Simulation summary

Task: estimate the r2SCAN+rVV10 on rev-vdW-DF2 geometries result for an ordered monolayer of the carboxylic acid C13H26O2 (R-COOH → RCOO* + H*, R = dodecyl, H* on a surface anion) on pristine α-Al2O3(0001) (remark: not checked against measurements; a small difference, which magnifies errors).
Answer: grafting energy per additional molecule between grafting densities of 2.56 and 3.41 nm⁻² (negative = favourable) -3.8 eV and grafting energy per additional molecule between grafting densities of 3.41 and 5.11 nm⁻² (negative = favourable) -2.9 eV

Q: What does optB88-vdW//rev-vdW-DF2 give for the reaction AlCl2* → AlCl* + Cl* on W(110) (remark: this method puts whole depositions too far uphill; a pose with a barely broken bond is lower)?
A: The reaction energy relative to isolated adsorbed species, without coadsorbate interactions is -0.59 eV.

Task: estimate the ωB97M(2)//PBE0-D3(BJ) result for the gas-phase reaction ZnMeEt → ZnMe + Et (remark: the same calculation in ωB97M-V missed its lab check).
Answer: BDE at 298 K 288.8 kJ/mol

Task: estimate the HISS result for nitrogen substituting for oxygen in amorphous InGaZnO4 generated with a cooling rate of 270 K/ps (O site with d(O–Zn) = 1.93 Å and d(O–In) = 2.06, 2.13 Å in the defect-free cell, εF at CBM, μ = ½E(N2) and ½E(O2)) (remark: a learned potential made the glass; not checked against measurements, and a related check on crystals missed; a single hole may be bound too weakly; one site in one model).
Answer: ΔEf (charge 0) 4.72 eV

Q: What does scalar-relativistic Hartree-Fock give for an isolated pair of neutral Cd and Re atoms (lowest electronic state found, relative to the separate atoms) (remark: not checked against measurements)?
A: The interatomic potential at 0.4 Å is 8024.5 eV, the interatomic potential at 0.45 Å is 5540.4 eV, the interatomic potential at 0.5 Å is 3936.3 eV, the interatomic potential at 0.6 Å is 2143.7 eV, the interatomic potential at 0.7 Å is 1231.4 eV and the interatomic potential at 0.8 Å is 722.0 eV.

Task: estimate the CCSD(T)//PBE0-D3(BJ) result for the gas-phase reaction Be(OEt)2 → BeH(OEt) + MeCHO (remark: not checked against measurements; the saddle lies below the separated products).
Answer: HTS − H_reactants at 298 K, single step 190.0 kJ/mol

Task: estimate the B2GP-PLYP-D3(BJ)//ωB97X-D3(BJ) result for the reaction SbCl2(g) + e⁻ → SbCl⁺(g) + Cl⁻(g) + e⁻ (remark: not checked against measurements).
Answer: reaction threshold energy from thermochemistry at 0 K 8.00 eV

Task: estimate the DD-PBE0 result for an interstitial O2 in amorphous InGaZnO_x (In:Ga:Zn = 1:3:2) (void-adjacent site where it sits as triplet O2 in charge state 0, neither O bonded to a metal) (remark: a learned potential made the glass; not checked against measurements, and a related check on crystals missed; one site in one model).
Answer: trap depth Ec − Et (2−/0) 1.46 eV, trap depth Ec − Et (−/0) 1.55 eV and trap depth Ec − Et (2−/−) 1.38 eV

Task: estimate the DFT (PBEsol) result for tin phosphide (SnP) (No. 107).
Answer: lattice constant a 3.8212 Å and lattice parameter c 5.9336 Å
Experimentally, SnP (I4mm) has a = 3.831, c = 5.963 Å (GeP type, tetragonal, high-pressure phase quenched to ambient, powder X-ray diffraction).

Q: What does ωB97X-D3(BJ) give for the gas-phase ligand exchange TaF5 + Si2H6 → TaHF4 + SiH3SiH2F?
A: The length of the reacting Ta–F bond in the first reactant is 1.85 Å, the Mayer bond order of the reacting Ta-F bond in the first reactant is 1.07, the Hirshfeld charge of Ta in the first reactant is 1.04 e, the Si–H bond length (reacting bond, second reactant) is 1.49 Å, the Mayer bond order in reactant 2 of the Si–H bond involved in the reaction is 0.95 and the Hirshfeld charge q(Si) at the reaction centre of the second reactant is 0.2 e.

Task: estimate the DFT (r2SCAN) result for As migration by the vacancy mechanism in beta-Si3N4 (P63/m) (path: the lowest for long-range travel along one line, on N's site, paired with a vacancy of N, charge +1) (remark: not checked against measurements).
Answer: migration barrier Em 4.89 eV, activation volume for migration (positive when the barrier increases with pressure) 2.3 Å3, strain derivative of the migration barrier for biaxial strain in the (001) plane (tensile positive) -43 meV/%, min. dE_m/dε over orientations (uniaxial stress ∥ [100], tensile ε > 0) -155 meV/% and (∂Em/∂ε)_max over orientations, uniaxial stress along [100], tension positive 84 meV/%

Q: What does RPBE//rev-vdW-DF2 give for the reaction Rh(C2H4)2(Cp)* → Rh(C2H4)(Cp)* + C2H4* on Rh(111) precovered with 5.7 NH per nm² (slab cell with a surface area of 1.57 nm²) (remark: it binds differently on the clean surface)?
A: The coverage-induced shift of the transition-state energy from its clean-surface value, both relative to the gas phase is -0.05 eV.